{"compound": "PtSiSb", "space_group": "Pbca", "method": "G0W0@r2SCAN (with r2SCAN's spin-orbit coupling added)", "calculated minimum direct band gap (G0W0+SOC) [eV]": 0.53, "smallest vertical gap minus band gap by single-shot GW including spin-orbit effects [eV]": 0.18}
{"compound": "Mg5Se4S", "space_group": "R-3m", "method": "G0W0@r2SCAN (with r2SCAN's spin-orbit coupling added)", "calculated minimum direct band gap (G0W0+SOC) [eV]": 4.30, "smallest vertical gap minus band gap by single-shot GW including spin-orbit effects [eV]": 0.81}
{"compound": "As2Te2S", "space_group": "C2/m", "method": "G0W0@r2SCAN (with r2SCAN's spin-orbit coupling added)", "calculated minimum direct band gap (G0W0+SOC) [eV]": 0.94, "smallest vertical gap minus band gap by single-shot GW including spin-orbit effects [eV]": 0.04}
{"compound": "monoclinic ZrO2", "space_group": "P21/c", "method": "G0W0@r2SCAN (with r2SCAN's spin-orbit coupling added)", "calculated minimum direct band gap (G0W0+SOC) [eV]": 5.62, "smallest vertical gap minus band gap by single-shot GW including spin-orbit effects [eV]": 0.05}